Calculations on gaseous Co(CO)(NO)(NCMe)⁻ (doublet, anion of: (acetonitrile)(carbonyl)(nitrosyl)cobalt) with ωB97X-D3(BJ) (remark: the ion is at best metastable) yield a Hirshfeld spin population on the nitrosyl ligand of 1.42 and a Hirshfeld spin population on the acetonitrile ligand of 0.12. Calculations on gaseous Co(CO)(NO)(PF3)⁻ (doublet, anion of: carbonyl(nitrosyl)(trifluorophosphine)cobalt) with ωB97X-D3(BJ) yield a Hirshfeld spin population on the nitrosyl ligand of 1.27 and a Hirshfeld spin population on the trifluorophosphine ligand of 0.17. With ωB97X-D3(BJ), we obtain for gaseous Co(CO)(NO)(NCMe)⁺ (doublet, cation of: (acetonitrile)(carbonyl)(nitrosyl)cobalt) a Hirshfeld spin population on the nitrosyl ligand of -0.86 and a Hirshfeld spin population on the acetonitrile ligand of 0.03. With ωB97X-D3(BJ), we obtain for gaseous Co(CO)(NO)(PH3)⁺ (doublet, cation of: carbonyl(nitrosyl)(phosphine)cobalt) a Hirshfeld spin population on the nitrosyl ligand of -0.81 and a Hirshfeld spin population on the phosphine ligand of 0.03.